Computed values

Within r2SCAN+rVV10 with HSE06 band edges, a CaBr2(100)/hexagonal CdSe(10-10) heterostructure is found to have a valence band offset ΔEv (positive if lower in CdSe) of -1.43 eV and a conduction band offset ΔEc (positive if lower in CdSe) of 3.00 eV.
Fm-3m CaS(100) on R-3m RbTmS2(10-11), fit 2 was studied in r2SCAN+rVV10 with HSE06 band edges (remark: 4f levels left out), where its valence band offset ΔEv (positive if lower in RbTmS2) equals 0.752 eV and its conduction band offset ΔEc (positive if lower in RbTmS2) equals 0.965 eV.
Ti3MoN in No. 221 (partner: Mg(0001)) was studied in r2SCAN, where its work of adhesion at the interface with Mg(0001) calculated with the r2SCAN functional equals 2.51 J m⁻².
Pm-3n V3Sn(100) on P42/mnm SnO2(100) was studied in r2SCAN+rVV10, where its minimum atom–atom distance between film and substrate equals 1.75 Å and its dipole potential step across the interface equals -2.34 eV.